Calculated properties

DFT-PBEsol gives Cd₂SeTe (space group #115) a softest optical mode frequency at q = 0 (negative if unstable) of 37.48 cm^-1.